compound & symmetry & case & theory & remark & result \\
\hline
ordered In$_{0.75}$Al$_{0.25}$Sb & No. 215 & - & r²SCAN+SOC & The undoped crystal's own electrons and holes change the coefficient by 10 μV/K or more up to 10¹⁸ per cm³ at 600 K and up to 10¹⁹ at 900 K, and the second set's often at heavier doping and lower temperature too. Those values, of which some even have their sign reversed, hang on the gap, and on giving electrons and holes the same relaxation time. r2SCAN usually makes a gap too narrow. HSE06 gives these bands a gap of 0.60 eV & undoped Seebeck coefficient α at 300 K (scattering rate ∝ DOS) -618 μV/K; undoped Seebeck coefficient α at 600 K (scattering rate ∝ DOS) -292 μV/K; undoped Seebeck coefficient α at 900 K (scattering rate ∝ DOS) -196 μV/K \\
ordered Mg$_{0.5}$Hg$_{0.5}$Se & No. 31 & at 300 kelvin & r²SCAN+rVV10 & - & lattice thermal conductivity (k$_{L}$) 0.74 W m-1 K-1; κ$_{L}$ (isotopically pure) 0.75 W m-1 K-1; lattice contribution to the thermal conductivity with 100 nm grains 0.63 W m-1 K-1; thermal diffusivity due to phonons 0.52 mm²/s; volumetric specific heat at constant volume 1.43 MJ/(m³ K); anharmonic linewidth/frequency (heat-capacity-weighted, %) 6.2 \\